First-principles data

Q: What does DFT-r2SCAN give for LiErS2 [R-3m]?
A: The bulk elastic modulus is 53 GPa.